Computed values

We ran r²SCAN+rVV10 on KTl₂OsCl₈ in P2/m and found that its [101]-direction electron mass is 2.2 m₀, its effective electron mass at 15° to the [101̄] direction is 17 m₀ and its electron effective mass along b is 30 m₀.